First-principles data

Calculations on the (0001) facet of rhombohedral Fe2S3 (R-3c, no. 167) (6.9 Å thick film) with r2SCAN+rVV10 (remark: doubtful: it includes the strain energy of another functional's geometry) yield a surface energy of 1.56 J/m^2. With SCAN, we obtain for the (001) facet of scheelite-type ZrGeO4 (10.5 Å thick film) (remark: doubtful: it includes the strain energy of another functional's geometry) a surface energy of 1.18 J/m^2. With CHGNet 0.3.0+D3(BJ) (machine-learned potential), we obtain for the (11-20) surface of K2ClBr (R-3m) (6.9 Å film) a surface energy of 0.34 J/m^2. Calculations on the (010) surface of MgMnS2 (Cm) (3.6 Å film) with GGA-PBE (remark: not the ground state) yield a surface energy of 0.34 J/m^2.